DFT results

Crystal	Space group	Functional	Result
TiZrNiSi$_{3}$	Pm, no. 6	HSE06 hybrid DFT	calculated band gap 0.00 eV
LaScAl$_{2}$O$_{6}$	Imm2, no. 44	r2SCAN+rVV10	calculated smallest direct gap 4.231 eV